Crystal	Symmetry	System	Theory	Remark	Result
Bi3Sb2Te5	R-3m	3 GPa	PBE	doubtful: it relaxed to a cell whose proportions differ from the given one's by over 8%	volume per atom 31.6 Å³ per atom
ZrSi5C4Ge2	P3m1	-	SevenNet-0 (machine-learned potential)	-	formation energy per atom 0.08 eV atom⁻¹
CuPt-ordered Ga2AsSb	R3m	-	PET-MAD-S 1.6 (machine-learned potential)	-	formation energy per atom -0.31 eV atom⁻¹
ZnCdO2	R3m	cell parameters taken from MgZnO2	HSE06	-	theoretical lowest direct bandgap 0.968 eV